First-principles data

Formula; Symmetry; Case; Theory; Electron affinity χ [eV]; experiment
corundum-type Ga₂O₃; -; (0001) face, 11.2 Å thin film; DFT-PBE; 4.14; Ga2O3 (C2/m): electron affinity = 4 eV
wurtzite CdTe; P63mc; (11-20) surface, 9.2 Å film; SCAN; 3.65; CdTe (F-43m): electron affinity = 4.28 eV (p-type)
monoclinic PtSnS₄; No. 12; 2D form, thickness of 2 layers; rev-vdW-DF2; 5.23; -
rhombohedral Sb₂Se₂Te; No. 166; 2D form, thickness of 3 layers; HSE03; 4.68; -